{"compound": "Be3Zn2MgS6", "space_group": "Pc", "method": "HSE", "computed Eg (direct) [eV]": 4.74}